1. cubic Hf3N4 (I-43d, no. 220), Pd incorporated on the Hf sublattice (PdHf), x_Pd = 16.7%: AM05 calculated largest eigenvalue gap in the neighborhood of the Fermi level 0.267 eV, calculated energy gap between occupied and unoccupied states 0.136 eV; vs measured: undoped Hf3N4 (cubic Th3P4 type, I-43d): band gap = 1.8 eV (nearly direct; spectroscopy combined with theory, soft X-ray spectroscopy)
2. MgHfSn2 (R-3m, no. 166), (11-20) surface plane, 8.3 Å slab: HSE12 density of states within about 0.2 eV of the Fermi energy 0.360 states/eV per atom